{"compound": "gaseous NiH2", "system": "name: nickel dihydride", "method": "ωB97M-V//ωB97X-D3(BJ)", "remark": "a ground state's spin is unsure; spin-contaminated", "change in the cation's energy on relaxing from the neutral's geometry (the cation is rearranged) [eV]": -2.81}
{"compound": "gaseous CH2Cl2", "system": "name: dichloromethane", "method": "ωB97M-V//ωB97X-D3(BJ)", "change in the cation's energy on relaxing from the neutral's geometry [eV]": -0.36}